Calculated properties

[GGA-PBEsol] Cd₂Zn [C2/m, No. 12]: mean bond length between the Cd site and its 12 nearest neighbours = 3.052 Å